Calculated properties

Calculations on Sn on Si's site next to interstitial H in diamond cubic Si (space group Fd-3m) (charge +1, Cs symmetry, local vibrational mode: the highest of 2, mainly a stretch of Si-H) with PBEsol at r²SCAN's lattice (remark: rough, as the stretch pulls hard on its neighbours) yield a harmonic wavenumber for a supercell of 64 lattice sites with single-k-point sampling of 1904 cm⁻¹. Calculations on the band of the Si-O stretch of OH bonded to Mo and Si (mixed with the motion of the slab's own bonds; one mode per cell) at the reacting site after the step Mo(CO)6 → Mo(CO)5* + CO on alpha-cristobalite SiO2 (101) surface carrying 4.9 × 10¹⁴ single silanols/cm² (1.6 nm² per periodic cell) with r²SCAN+rVV10 (remark: such values missed their lab check in r2SCAN+rVV10; the product may have lower forms) yield a harmonic frequency of 887 cm⁻¹ and a harmonic band position after H → D exchange of 895 cm⁻¹. With RPBE at r²SCAN's lattice, we obtain for Ta on Hf's site next to interstitial O in HfZrO4 (space group Pc) (polar orthorhombic phase, Hf and Zr in alternate (001) planes, charge +1, at a 3-fold site of O, C1 symmetry, local vibrational mode: the only one, mainly a stretch of O-O) (remark: its lab check passed, but had no case like this) a harmonic vibrational frequency of 904 cm⁻¹. With PBEsol at r²SCAN's lattice, we obtain for the complex formed by a magnesium atom occupying a silicon lattice site and antisite silicon on the carbon sublattice in 4H-SiC (space group No. 186) (4H polytype, charge 0, C3v symmetry, local vibrational mode: the 2nd highest of 2, mostly of atoms other than the defect's Mg, 2-fold degenerate, in a phonon gap) (remark: its lab check passed, but had no case like this) a harmonic vibrational frequency of 632 cm⁻¹. Calculations on hydrogen at an interstitial site in beta-Si3N4 (charge -1, Cs symmetry, local vibrational mode: the highest of 3) with DFT-r2SCAN yield a harmonic vibrational frequency of 2077 cm⁻¹ and a harmonic frequency with the defect's H replaced by D of 1493 cm⁻¹. Calculations on the band of the bend of OH bonded to two Al (the highest in wavenumber of 4 such; 6 modes per cell) at the reacting site before the step O-H* + O-MoF5* → (O)2MoF4* + HF (earlier: MoF6 binds at O-H and loses F as HF) on OH-terminated α-Al2O3(0001) with 15.3 bridging OH nm⁻² (1.4 nm² per periodic cell) with rev-vdW-DF2 (remark: such values missed their lab check in r2SCAN+rVV10) yield an intensity-weighted mean harmonic frequency of 932 cm⁻¹. Calculations on C on O's site next to Si on Hf's site in monoclinic HfO2 (space group P21/c) (charge +2, at a 3-fold site of O, C1 symmetry, local vibrational mode: the 2nd highest of 2) with DFT-r2SCAN (remark: its lab check passed, but had no case like this; may lie within the host's longitudinal optical band) yield a harmonic vibrational frequency of 861 cm⁻¹, a harmonic frequency with ¹³C substituted for ¹²C at the defect C atom of 844 cm⁻¹, a harmonic LVM frequency ω with ³⁰Si instead of ²⁸Si as the defect Si atom of 858 cm⁻¹ and a ¹⁸O-labelled mode wavenumber in the harmonic approximation (label replacing one ¹⁶O at 1.43 Å from the C of the defect) of 846 cm⁻¹. With DFT-r2SCAN, we obtain for the complex formed by nitrogen on a lattice site and hydrogen at an interstitial site in Ge (at the measured lattice, charge 0, C3v symmetry, local vibrational mode: the 4th highest of 4, 2-fold degenerate) a harmonic vibrational frequency of 397 cm⁻¹, a harmonic frequency with the defect's H replaced by D of 392 cm⁻¹ and a localised-mode wavenumber in the harmonic approximation for ¹⁵N rather than ¹⁴N on the defect's N site of 386 cm⁻¹. With PBEsol at r²SCAN's lattice, we obtain for nitrogen at an interstitial site in monoclinic ZnGaInO4 (space group No. 10) (Ga and Zn ordered in rows, charge +3, C1 symmetry, local vibrational mode: the 2nd highest of 3 found about its light atoms, mainly a stretch of O-N) (remark: its lab check passed, but had no case like this; further local modes may be missing) a harmonic vibrational frequency of 1197 cm⁻¹.